Computed values

## a-InGaZnO (In:Ga:Zn = 3:1:2), In atom (bonded to 6 O; 3.28 Å from the defect) at an O vacancy (charge +2; the missing O was bonded to 2 In and 1 Ga; nearest metals In at 2.2 Å, In at 2.5 Å, Ga at 3.0 Å, Ga at 3.1 Å and In at 3.3 Å)
HSE06 on r2SCAN geometries results
remark: such values missed their lab check, which had only other elements; a learned potential made the glass; includes a lasting rearrangement of the glass
QCC C_Q for In-115: 265 MHz

## amorphous InGaZnO4 of low density (5.53 g/cm³), In atom (bonded to 5 O; 2.97 Å from the defect) at an O vacancy holding one H (charge -1; as H on metal; the missing O was bonded to 4 In; nearest metals In at 1.9 Å, In at 2.0 Å, In at 2.5 Å, In at 2.7 Å and Ga at 3.6 Å)
DFT-r2SCAN results
remark: such values missed their lab check, which had only other elements; a learned potential made the glass; metals trap two of the electrons, and in HSE06 such forms are almost never as stable as charge +1; includes a lasting rearrangement of the glass; the sign means little, as η is near 1
QCC C_Q for In-115: -290 MHz
EFG tensor asymmetry: 0.99

## a-InGaZnO (In:Ga:Zn = 1:3:2), In atom (bonded to 6 O; 2.68 Å from the defect) at an O vacancy holding two H (charge 0; as two H on metals; the missing O was bonded to 2 Ga and 1 Zn; nearest metals Ga at 1.7 Å, Zn at 2.0 Å, Ga at 2.0 Å, Ga at 3.1 Å and In at 3.4 Å)
DFT-r2SCAN results
remark: such values missed their lab check, which had only other elements; a learned potential made the glass
QCC C_Q for In-115: 321 MHz
EFG tensor asymmetry: 0.63

## a-InGaZnO (In:Ga:Zn = 4:1:1), In atom (bonded to 6 O; to 5 O without the defect; 2.72 Å from the defect) at interstitial H (charge +1; as a hydroxyl; nearest metals Zn at 2.3 Å, In at 2.6 Å, Ga at 2.7 Å, In at 2.7 Å and In at 2.9 Å)
LAK on r2SCAN geometries results
remark: such values missed their lab check, which had only other elements; a learned potential made the glass; includes a lasting rearrangement of the glass
QCC C_Q for In-115: 294 MHz